First-principles data

Within mBEEF, PtLaMg₂(0 1 0) (space group Cmcm, orthorhombic) (10.3 Å slab) is found to have a mean density of states in a window of roughly ±0.2 eV centred on EF of 0.626 states/eV per atom.